Formula & Symmetry & Case & Functional & Remark & Result \\
\hline
tetragonal Ca3Pt4Ga4 & I-42m & neutral calcium vacancy (site 2 of 2), supercell of 33 atoms & PBEsol & - & near-Fermi-level density of states (DOS, window half-width ≈ 0.4 eV) 0.399 states/eV per atom \\
tetragonal Ge13C & I-4m2 & - & BEEF-vdW & - & near-Fermi-level density of states (DOS, window half-width ≈ 0.4 eV) 0.086 states/eV per atom \\
Ti2IrRhCo2Al2 & P-4m2 & - & r2SCAN+rVV10 & - & near-Fermi-level density of states (DOS, window half-width ≈ 0.4 eV) 0.305 states/eV per atom; spin polarisation near the Fermi level 95.77 %; maximum spin magnetic moment on a single atom 1.284 μB \\
orthorhombic CoNiInSb & Pmma & - & HISS & - & near-Fermi-level density of states (DOS, window half-width ≈ 0.4 eV) 0.355 states/eV per atom; spin polarisation near the Fermi level -7.23 %; maximum spin magnetic moment on a single atom 1.684 μB \\
hexagonal BaGe2 (barium digermanide) & P6/mmm & - & r²SCAN & doubtful & near-Fermi-level density of states (DOS, window half-width ≈ 0.4 eV) 0.514 states/eV per atom \\
tetragonal La12InSn3 & P4/mmm & neutral oxygen in an interstitial position, supercell of 32 atoms & r²SCAN & - & near-Fermi-level density of states (DOS, window half-width ≈ 0.4 eV) 1.115 states/eV per atom \\
tetragonal BaMgAgGe2 & I-4m2 & - & GAM & - & near-Fermi-level density of states (DOS, window half-width ≈ 0.4 eV) 0.329 states/eV per atom \\
TaNbWAl9 & Fmm2 & - & HSE06 & - & near-Fermi-level density of states (DOS, window half-width ≈ 0.4 eV) 0.246 states/eV per atom \\
orthorhombic V3GaN & Cmcm & neutral gallium vacancy, supercell of 30 atoms & r²SCAN & - & near-Fermi-level density of states (DOS, window half-width ≈ 0.4 eV) 0.757 states/eV per atom \\
orthorhombic Mg4La2IrRh & Amm2 & lithium substitutional on magnesium (next to 2 Ir, 5 La, 4 Mg and 1 Rh), 1 out of 12 & r2SCAN+SOC & - & near-Fermi-level density of states (DOS, window half-width ≈ 0.4 eV) 0.620 states/eV per atom \\
monoclinic Y5HfN6 & C2/m & - & r²SCAN & - & near-Fermi-level density of states (DOS, window half-width ≈ 0.4 eV) 0.122 states/eV per atom \\
orthorhombic AlSb (aluminum antimonide) & Cmcm & - & SOGGA & - & near-Fermi-level density of states (DOS, window half-width ≈ 0.4 eV) 0.310 states/eV per atom \\
triclinic Ca3Au8Sn3 & P-1 & neutral calcium vacancy (next to 12 Au and 4 Sn), supercell of 28 atoms & HSE06 & - & near-Fermi-level density of states (DOS, window half-width ≈ 0.4 eV) 0.331 states/eV per atom \\
tetragonal Cs2RuCl2Br4 & I4/mmm & neutral hydrogen in an interstitial position, supercell of 36 atoms & mTASK & - & near-Fermi-level density of states (DOS, window half-width ≈ 0.4 eV) 0.246 states/eV per atom; spin polarisation near the Fermi level -99.33 %; cell spin magnetic moment 7 μB; maximum spin magnetic moment on a single atom 1.671 μB \\
tetragonal La3ScZn4 & P4/mmm & - & PBEsol & - & near-Fermi-level density of states (DOS, window half-width ≈ 0.4 eV) 0.967 states/eV per atom \\
monoclinic ZrTeSe & Cm & - & optB88-vdW & - & near-Fermi-level density of states (DOS, window half-width ≈ 0.4 eV) 0.337 states/eV per atom \\